Computed values

DFT (PBE) run on Ta6O (C2/m), -1% biaxial strain in the (001) plane finished: calculated band gap = 0.0 eV
PBE+D3(BJ) run on Bi4P2Te5Se (P3m1), +2% biaxial strain in the (10-10) plane, other dimensions held finished: calculated band gap = 0.0 eV
HSE06@PBE run on ordered In0.75Al0.25P0.75As0.25 (Cm, #8) finished: calculated band gap = 1.7 eV
HSE06@PBE run on Cd2P2O7 (C2/m, #12), at 3 gigapascals finished: calculated band gap = 5.0 eV